Simulation summary

We ran r²SCAN on CaLuHf2N4 (R-3m) (wavelength: 1240, thickness: 10) and found that its redness a* is 11, its yellowness b* is -28, its chroma C* is 30, its share of sunlight that a flat surface absorbs is 49 %, its transmittance of daylight through a film 10 nm thick is 95 % and its width of the hyperbolic range of photon energy is 0.02 eV.